Simulation summary

At the r²SCAN level, orthorhombic Au$_8$In$_2$Sn in Immm shows a field gradient Vzz (In) of -6.39 ×10²¹ V/m², a field gradient's asymmetry (In) of 0.21, a quadrupole coupling size (In) of 119 MHz, a highest NQR line (In) of 19.8 MHz, a field gradient Vzz (Sn) of 6.04 ×10²¹ V/m² and a field gradient's asymmetry (Sn) of 0.28.

At the r²SCAN level, orthorhombic K$_2$RhS$_2$ in Immm shows a field gradient Vzz (K) of 1.48 ×10²¹ V/m², a field gradient's asymmetry (K) of 0.67, a quadrupole coupling size (K) of 2.15 MHz, a highest NQR line (K) of 1.15 MHz, a field gradient Vzz (Rh) of 11.0 ×10²¹ V/m² and a field gradient's asymmetry (Rh) of 0.96.

According to r²SCAN, monoclinic Ti$_2$Ta$_4$C$_3$P$_3$ in C2/c has a field gradient Vzz (Ti) of -0.65 ×10²¹ V/m², a field gradient's asymmetry (Ti) of 0.41, a quadrupole coupling size (Ti) of 3.88 MHz and a highest NQR line (Ti) of 0.817 MHz.

At the r²SCAN level, cubic Sr$_3$Ir$_4$In$_4$ in I$\bar{4}$3m shows a field gradient Vzz (Sr) of -10.7 ×10²¹ V/m², a field gradient's asymmetry (Sr) of 0.00, a quadrupole coupling size (Sr) of 78.7 MHz, a highest NQR line (Sr) of 13.1 MHz, a field gradient Vzz (In) of -21.4 ×10²¹ V/m² and a field gradient's asymmetry (In) of 0.00.

At the r²SCAN level, Sr2Cu3GaAl4 in P-4m2 shows a field gradient Vzz (Sr) of 2.47 ×10²¹ V/m², a field gradient's asymmetry (Sr) of 0.63, a quadrupole coupling size (Sr) of 18.2 MHz, a highest NQR line (Sr) of 2.94 MHz, a field gradient Vzz (Ga) of -4.46 ×10²¹ V/m² and a field gradient's asymmetry (Ga) of 0.00.

According to r²SCAN, tetragonal Ca$_2$Sc$_2$Ge$_2$O in I4/mmm has a field gradient Vzz (Ca) of 0.26 ×10²¹ V/m², a field gradient's asymmetry (Ca) of 0.00, a quadrupole coupling size (Ca) of 0.257 MHz, a highest NQR line (Ca) of 0.055 MHz, a field gradient Vzz (Sc) of -2.62 ×10²¹ V/m² and a field gradient's asymmetry (Sc) of 0.49.

According to r²SCAN, hexagonal Ti$_3$Ir$_2$Sn$_3$ in P$\bar{6}$2m has a field gradient Vzz (Ti) of 5.40 ×10²¹ V/m², a field gradient's asymmetry (Ti) of 0.08, a quadrupole coupling size (Ti) of 32.3 MHz, a highest NQR line (Ti) of 6.91 MHz, a field gradient Vzz (Sn) of -14.0 ×10²¹ V/m² and a field gradient's asymmetry (Sn) of 0.09.

According to r²SCAN, laurionite-type Pb(OH)I has a field gradient Vzz (Pb) of -13.3 ×10²¹ V/m², a field gradient's asymmetry (Pb) of 0.77, a field gradient Vzz (O) of 10.4 ×10²¹ V/m², a field gradient's asymmetry (O) of 0.06, a quadrupole coupling size (O) of 6.46 MHz and a highest NQR line (O) of 1.94 MHz.